ωB97M(2)//PBE0-D3(BJ) predicts that the gas-phase reaction SiMe3(nPr) → SiMe3 + nPr has a bond dissociation enthalpy at 298 K of 378.1 kJ/mol.